Computed values

| Crystal | Symmetry | Case | Theory | Remark | Result |
|---|---|---|---|---|---|
| wurtzite aluminum nitride | P63mc, hexagonal | titanium-on-aluminum substitution (Ti_Al), charge -1, spin 1, about C3v symmetry, nucleus: N with 3 Al at 1.83 to 1.85 Å and 1 Ti at 2.07 Å, 2.07 Å from the atom with the most spin, mean of 3 alike | PBEsol on HSE06 geometries | - | isotropic ¹⁴N hyperfine coupling a -1.79 MHz; axial ¹⁴N hyperfine coupling b (A∥ = a + 2b) 0.61 MHz; quadrupole coupling eQVzz/h of ¹⁴N -0.50 MHz; net spin on the atom (in its Voronoi cell) 0.045 electrons |
| β-silicon nitride | P63/m, hexagonal | silver-on-silicon substitution (Ag_Si), charge -2, spin 1/2, about Cs symmetry, nucleus: N with 3 Si at 1.72 to 1.75 Å, 4.58 Å from the atom with the most spin | r2SCAN on HSE06 geometries | in a test radical the isotropic part was over 25% off the all-electron value | isotropic ¹⁴N hyperfine coupling a 6.67 MHz; axial ¹⁴N hyperfine coupling b (A∥ = a + 2b) 1.84 MHz |
| BN | F-43m | Si on B's site next to a vacancy of N, charge 0, spin 1, about C3v symmetry, nucleus: N with 3 B at 1.55 to 1.57 Å and 1 Si at 1.85 Å, 1.85 Å from the atom with the most spin, mean of 3 alike | PBEsol on HSE06 geometries | - | isotropic ¹⁴N hyperfine coupling a 6.51 MHz; axial ¹⁴N hyperfine coupling b (A∥ = a + 2b) 1.05 MHz; quadrupole coupling eQVzz/h of ¹⁴N -0.98 MHz; net spin on the atom (in its Voronoi cell) 0.039 electrons |
| wurtzite gallium nitride | P63mc, hexagonal | manganese–vacancy defect pair (Mn_Ga–V_Ga), charge +2, spin 5/2, about Cs symmetry, nucleus: N with 3 Ga at 1.93 to 1.94 Å, 5.13 Å from the atom with the most spin | r2SCAN on HSE06 geometries | a state with opposed spins is lower; the ground state is unsure; in a test radical the isotropic part was over 25% off the all-electron value | isotropic ¹⁴N hyperfine coupling a 12.1 MHz; axial ¹⁴N hyperfine coupling b (A∥ = a + 2b) 7.70 MHz |